Computed values

GB diffusion of Te in the Σ5 (310)[001] symmetric tilt GB of fcc Ag by r2SCAN meta-GGA (remark: this method missed its lab check) → migration barrier of the pair of substitutional Te and a vacancy on Ag sites (along [001]) 0.76 eV, migration barrier of the pair of substitutional Te and a vacancy on Ag sites (along [1-30]) 0.87 eV, migration barrier of the Te interstitial or interstitialcy (along [001]) 0.57 eV, migration barrier of the Te interstitial or interstitialcy (along [1-30]) 0.69 eV